Simulation summary

We ran rev-vdW-DF2//r2SCAN+rVV10 on the etch step (*O)3Si(OH) + HF(g) + H2O(g) → (*O)2SiF(OH) + *OH + H2O(g) (HF breaking the Si-O back bond, with H2O as the proton's relay) on α-cristobalite SiO2(101) with 4.9 single silanols per nm² (1.63 nm² cell) (remark: not checked against measurements) and found that its co-adsorption energy of both molecules before reaction (negative if bound) is -1.27 eV, its reaction energy (from the separated reactants to the separated products) is 0.10 eV, its reaction energy (from the separated reactants to the separated products, at the best site found) is -0.40 eV and its reaction energy (from the separated reactants to the adsorbed products, before desorption) is -0.37 eV.